Calculated properties

oxidation of the Ge–Ge bond in the Ge model cluster Ge(OH)<sub>3</sub>-GeH<sub>3</sub> by aqueous H<sub>2</sub>O<sub>2</sub>, stepwise oxidation mechanism, 3 additional explicit waters, etchant concentration 1 mol/L; B3LYP-D4/C-PCM (remark: this method missed its lab check; ωB97M-V's barriers for Ge and SiGe are far above those from measured etch rates); increase in Gibbs energy at 25 °C across the pair of points setting the barrier in ωB97M-V 106.0 kJ mol⁻¹